compound, space group, case, theory, result
Al2BN3, -, "sheet, -1% biaxial strain in its plane", PBEsol, strain energy 6.118 meV/atom; average in-plane stress (tensile positive) -2.668 N/m
In5PAs4, R3m, +2.25% shear strain between [11-20] and [1-100], PBEsol, strain energy 1.279 meV/atom; tangential stress 0.675 GPa
KHAs2O6, P21/c, (100) plane strained biaxially by +1.2%, PET-OMat-S (machine-learned potential), strain energy 1.113 meV/atom; mean in-plane stress (negative in compression) 0.631 GPa
PtHfSe4, C2/m, (100) plane strained biaxially by -1%, rev-vdW-DF2, strain energy 1.675 meV/atom; mean in-plane stress (negative in compression) -1.109 GPa
alpha-GaAsO4, P3121, "+2% biaxial strain in the (0001) plane, other dimensions held", SevenNet-l3i5 (machine-learned potential), strain energy 2.522 meV/atom; mean in-plane stress (negative in compression) 1.335 GPa
Ga2Ca3O5Cl2, I4/mmm, uniaxial [110] strain of -1%, SevenNet-0+D3(BJ) (machine-learned potential), strain energy 0.822 meV/atom; applied uniaxial stress (σ > 0 for tension) -1.896 GPa
Al3PAs2, I-4m2, uniaxial [100] strain of +1.5%, PBEsol, strain energy 1.632 meV/atom; applied uniaxial stress (σ > 0 for tension) 1.600 GPa
Ti3Sr2BaO9, P4/mmm, uniaxial [110] strain of +3%, PET-OMat-S (machine-learned potential), strain energy 8.948 meV/atom; applied uniaxial stress (σ > 0 for tension) 7.546 GPa
InScYN3, P3m1, under +1.5% shear between [11-20] and [1-100], PBE, strain energy 1.038 meV/atom; tangential stress 1.690 GPa
ordered MgSn0.25Ge0.25Si0.5O3, P1, (100) plane strained biaxially by +1%, SevenNet-l3i5 (machine-learned potential), strain energy 1.041 meV/atom; mean in-plane stress (negative in compression) 1.337 GPa
Al2InPAs2, Imm2, (010) plane strained biaxially by +1.2%, PET-MAD-S 1.6 (machine-learned potential), strain energy 2.975 meV/atom; mean in-plane stress (negative in compression) 1.635 GPa
ordered W0.75Mo0.25O3, I4mm, uniaxial [110] strain of -1%, LDA, strain energy 0.970 meV/atom; applied uniaxial stress (σ > 0 for tension) -2.186 GPa